Simulation summary

crystal & symmetry & system & theory & remark & result & experiment \\
\hline
IrNi3Se8 & - & neutral Ir_Ni center in a sheet, supercell size: 36 atoms & HSE & - & work function Φ 5.66 eV & - \\
scheelite lutetium orthovanadate & - & Bi_V center, substitution level 1/4 & HSE & - & calculated largest gap near EF 3.734 eV; calculated HOMO-LUMO energy gap ΔEHL 3.734 eV & undoped LuVO4 (I41/amd): band gap = 3.8 eV (single crystal) \\
Ga2SiV5 & Fmmm & - & vdW-DF3-opt1 & - & mean density of states in a window of roughly ±0.4 eV centred on EF 0.628 states/eV per atom & - \\
CoCrRh2 & I4/mmm & (100) surface, 5.6 Å slab & GGA-PBEsol & doubtful & mean density of states in a window of roughly ±0.2 eV centred on EF 1.689 states/eV per atom; spin polarization around the Fermi energy -1.36 %; largest local spin magnetic moment μ_spin 2.555 Bohr magnetons & - \\
In2N4NbTa & P-6m2 & neutral V_In center, supercell size: 32 atoms, reference: pure elements & PET-OMAD-S (machine-learned potential) & - & E_form -1.11 eV & - \\
PbS2Sn & Pmmn & - & GGA-PBEsol & - & lattice parameter a 4.103 angstrom; b 5.834 angstrom; c-axis lattice parameter 8.222 angstrom; density 6.582 g/cm3; average nearest-neighbor distance ⟨dNN⟩ 2.874 angstrom; closest atom–atom distance 2.854 angstrom & PbS2Sn (teallite, Pnma): density = 6.36 g/cm³ (measured on mineral) \\
Ba2ZnSn & P21/m & (010) surface, 14.4 Å film & r²SCAN & - & average nearest-neighbor distance ⟨dNN⟩ 3.150 angstrom; slab thickness between the outermost nuclei 12.26 angstrom; closest atom–atom distance 2.800 angstrom & - \\
CdZn3Se2Te2 & Cm & (010) surface, 6.3 Å film & r2SCAN+D3(BJ) & - & electron affinity (EA) 3.44 eV & - \\
BIrNSr & P4/nmm & - & MACE-MPA-0 (machine-learned potential) & - & lowest zone-center optical phonon frequency (negative if imaginary) 50.62 cm-1 & - \\
double perovskite GeLa2MgO6 & - & - & optB88-vdW & - & calculated largest gap near EF 4.379 eV; calculated HOMO-LUMO energy gap ΔEHL 4.379 eV & - \\
AgCaF3 & R3c & (11-20) surface, 8.9 Å slab & SevenNet-l3i5 (machine-learned potential) & - & surface energy γ 0.43 J m⁻² & - \\
Ba2Se3 & Cmc21 & (010) surface, 8.8 Å film & HSE12 & - & calculated smallest valence-to-conduction band gap at the same k-point 2.654 eV & - \\
HfN4Ti7 & Imm2 & (010) surface, 3.5 Å slab & r2SCAN+SOC & - & work function Φ 3.74 eV & - \\
Ca3Zn & Pnma & (100) surface, 3.9 Å film & PET-MAD-S 1.6 (machine-learned potential) & - & surface energy γ 0.61 J m⁻² & - \\
B3GaN3P & P3m1 & - & HSE & - & lattice parameter a 2.882 angstrom; c-axis lattice parameter 9.608 angstrom; density 4.209 g/cm3; average nearest-neighbor distance ⟨dNN⟩ 1.670 angstrom; closest atom–atom distance 1.547 angstrom & - \\
C4HfNZr7 & R3m & - & PET-MAD-S 1.6 (machine-learned potential) & - & formation energy from the elements -1.02 eV atom⁻¹ & - \\
N3RhSr3 & P63/m & Ga_Rh center, substitution level 1/4 & LDA & doubtful: it includes the strain energy of another functional's geometry & substitution energy -0.97 eV & - \\
Al2Cu2Te6Zn & P1 & - & LDA & doubtful: it includes the strain energy of another functional's geometry & alloy formation enthalpy from the R3 parent compounds Zn3Al2Te6 and Cu3Al2Te6 9.051 meV/atom & - \\
CoPdSi & P4/nmm & Ga_Si center, substitution level 1/8 & r²SCAN & - & lattice parameter a 3.517 angstrom; c-axis lattice parameter 6.176 angstrom; average nearest-neighbor distance at the 9-coordinate dopant site 2.497 angstrom; change in cell volume per atom 1.634 % & - \\
C3N2Zr5 & C2/m & Nb_Zr center (site 3 of 3), substitution level 1/15 & HSE & - & mean density of states in a window of roughly ±0.4 eV centred on EF 0.207 states/eV per atom & - \\
As2GeHf6 & P31m & - & HSE12s & - & mean density of states in a window of roughly ±0.4 eV centred on EF 0.316 states/eV per atom & - \\
GdLiO2 & Pnma & (001) surface, 7.9 Å slab & rigid-ion Morse (force field) & - & surface energy γ 1.73 J m⁻² & - \\
PtSbYb & F-43m & (110) surface, 11.5 Å slab & r²SCAN & doubtful & surface energy γ 1.00 J m⁻² & - \\
Au4Ga3La2Sb & P-4m2 & - & r2SCAN+SOC & - & mean density of states in a window of roughly ±0.4 eV centred on EF 0.449 states/eV per atom & - \\